Calculated properties

| compound | system | theory | remark | result |
|---|---|---|---|---|
| an O vacancy with 2 N in place of 2 O beside it near the interface of amorphous Al2O3 on amorphous InGaZn4O7 | 0.2 Å into the amorphous Al2O3 from interface 1 | hybrid DFT (HSE06) | one site in one model | net spin moment (charge state 0) 0.00 μB |
| Nb_Mo defect in freestanding single-layer 2H-MoS₂ at +2% biaxial strain | - | hybrid DFT (HSE06) | such sites, shapes and spins missed their lab check | net spin moment (charge -1) 0.0 μB; distance from the Nb atom to its nearest neighbour, S (charge -1) 2.45 Å; Bader charge of the Nb atom (charge -1) 1.74 e |